Simulation summary

formula	case	theory	remark	reaction energy per molecule relative to the uncoated surface and gas-phase molecules (negative = favorable) [eV]
adsorbate-free Cu(100) surface	ordered monolayer of the phosphonic acid C6H7O3P (R-PO(OH)2 → RPO3H* + ½ H2, R = phenyl), packing density 5.26 molecules/nm², 2 per supercell	optB88-vdW on rev-vdW-DF2 geometries	not checked against measurements; a proton has passed between the heads, so the equation gives their average form	-1.96